Simulation summary

Within LAK on r²SCAN geometries, an O atom (bonded to 1 In and 2 Ga; 3.33 Å from the defect) at interstitial H (charge +1; as a hydroxyl; nearest metals Ga at 2.4 Å, Ga at 2.5 Å, In at 2.6 Å, Ga at 2.9 Å and In at 3.3 Å) in amorphous ternary oxide containing indium and gallium in a mole ratio of 1 to 2 (remark: such values missed their lab check; a learned potential made the glass; includes a lasting rearrangement of the glass) is found to have a quadrupole coupling C_Q of ¹⁷O of 5.24 MHz.